Computed values

Formula & Symmetry & System & Theory & Result \\
\hline
Ga2SeS & R3m & -1% biaxial strain in the (0001) plane & r2SCAN+D3(BJ) & a 3.630 Å; unit-cell parameter c 23.80 Å; mass density 4.592 g/cm3; mean distance to the closest neighbouring atom 2.382 Å; shortest bond length from S to its first coordination sphere 2.344 Å; maximum distance from S to its first-shell neighbors 2.344 Å \\
NbHfSrNaO$_6$ & F$\bar{4}$3m & +2% biaxial strain in the (001) plane & r²SCAN & strain energy 13.09 meV atom⁻¹; average in-plane stress (σ$_{xx}$ + σ$_{yy}$)/2 (tensile > 0) 7.954 GPa \\
Ga$_2$B$_3$N$_5$ & Cm & - & evGW0@PBEsol & theoretical bandgap energy 4.18 eV \\
ordered Cu$_2$ZnSi$_{0.5}$Ge$_{0.5}$S$_4$ & Amm2 & - & HSE12s & theoretical bandgap energy 2.13 eV \\
Ta-Ni compound TaNi$_7$ & Fm$\bar{3}$m & +3% uniaxial strain along [110] & WC & net spin moment 0.11 μB/atom \\
carbon dioxide phase III & - & - & DD-r2SCANH & theoretical bandgap energy 12.00 eV \\
ordered Ga$_{0.875}$Al$_{0.125}$As$_{0.25}$Sb$_{0.75}$ & R3m & - & PET-MAD-S 1.6 (machine-learned potential) & bulk modulus K 53 GPa \\
Co-Ni-Al compound Co$_2$NiAl$_2$ & R3m & - & PBEsol+DMFT & largest lasting magnetic moment of any d shell in the paramagnetic regime 0.736 Bohr magnetons; maximum short-time (τ = 0) d-shell moment 1.519 Bohr magnetons; quasiparticle mass renormalization 2.175 \\
TiNi6Pb & P4/mmm & - & GGA-PBEsol & bulk modulus K 189 GPa \\
W3RuN4 & Fmm2 & - & r²SCAN & N(E) within ~0.4 eV of E$_F$ 0.369 states/eV per atom \\
Mg-Pt-In compound Mg$_4$Pt$_3$In & P4/mmm & - & r²SCAN & N(E) within ~0.2 eV of E$_F$ 0.282 states/eV per atom \\
Sc$_2$GeO$_5$ & C2/c & - & r²SCAN & shortest bond length from Sc to its first coordination sphere 2.042 Å; maximum distance from Sc to its first-shell neighbors 2.196 Å \\